Computed values

| formula | case | method | Hirshfeld spin population on the nitrosyl ligand | Hirshfeld spin population on the dinitrogen ligand |
|---|---|---|---|---|
| gaseous Co(CO)(NO)(N2)⁺ | doublet, cation of: carbonyl(dinitrogen)(nitrosyl)cobalt | ωB97X-D3(BJ) | -0.82 | 0.02 |